First-principles data

When an In atom (bonded to 5 O; to 6 O without the defect; 2.47 Å from the defect) at an O vacancy (charge 0; the missing O was bonded to 3 In and 1 Zn; nearest metals Zn at 1.6 Å, In at 2.0 Å, In at 2.3 Å, In at 2.5 Å and Zn at 3.0 Å) in amorphous InGaZnO4 is calculated with LAK on r2SCAN geometries (remark: such values missed their lab check, which had only other elements; a learned potential made the glass), the quadrupole coupling C_Q of ¹¹⁵In is 188 MHz.